Simulation summary

We ran r²SCAN+D3(BJ) on Hf3S2SeTe3 (space group R3) (-2% biaxial strain in the (0001) plane) (remark: without LO-TO splitting) and found that its highest-frequency Γ mode without LO–TO splitting is 291 cm^-1.
When NiAs-type barium monoxide is calculated with DFT-r2SCAN, the mean atomic volume is 20.5 Å³ per atom.